- 4H-SiC [P63mc], O on C's site next to P on C's site, in its lowest form at each charge: DFT (r2SCAN) (remark: not checked against measurements) V_rel (q = +1, EF = VBM) 13.4 Å3, defect relaxation volume in charge state +1 at EF = E_CBM 13.8 Å3, sensitivity of the defect formation energy to biaxial tensile strain in the (001) plane, charge state +1, electron chemical potential at the VBM -341 meV/%, strain derivative of the defect formation energy for uniaxial stress along [100] (tensile strain positive), charge state +1, EF at the VBM, minimum over defect orientations -223 meV/%, max. dE_f/dε over orientations (uniaxial stress ∥ [100], tensile ε > 0, q = +1, EF = E_VBM) 10 meV/%
- initially bare β-Si3N4(10-10), after adsorbing 1.5 HF per nm², 1.32 nm² cell: r²SCAN+rVV10 (remark: a rebuilt layer, which a real surface needn't reach) average Bader charge, before surface modification, on surface Si atoms that receive 1 added F 3.12 e, q_Si from Bader analysis, averaged over surface Si with 1 bonded added F, after modification 3.27 e, avg. Si-N back bond length, surface before modification, intact bonds, surface Si with 1 added F 1.644 Å, mean Si–N back-bond length after modification, intact back bonds of surface Si bonded to 1 added F 1.716 Å
- free pair of neutral yttrium and zirconium atoms, head-on impact, CM-frame energies, lowest electronic state obtained: scalar-relativistic r²SCAN (remark: not checked against measurements) distance of closest approach at 300 eV 0.909 Å, distance of closest approach at 1000 eV 0.648 Å, distance of closest approach at 3000 eV 0.4641 Å
- HF adsorbed on Mo(110) with an O precoverage of 10.7 nm⁻², lateral cell area: 1.12 nm²: rev-vdW-DF2 (remark: the layer has a lower arrangement that the search missed) total net Bader charge summed over the adsorbate atoms -0.01 e, adsorption-induced work function shift Δφ -0.06 eV, ω_max of the adsorbate (harmonic) 3086 cm⁻¹